First-principles data

| Formula | Symmetry | System | Method | Remark | ²⁹Si a$_{iso}$ [MHz] | Anisotropic HF interaction constant b for ²⁹Si (defined by A∥ = a + 2b) [MHz] |
|---|---|---|---|---|---|---|
| diamond cubic Si | Fd-3m | interstitial Y, charge 0, spin 3/2, about Td symmetry, nucleus: Si with 4 Si at 2.35 to 2.36 Å, 8.07 Å from the atom with the most spin, mean of 24 alike | HSE06 | the ground state is unsure; probably depends on the cell's size; rough, as it's sensitive to the k-mesh; the isotropic part lacks core polarization | -4.52 | -0.08 |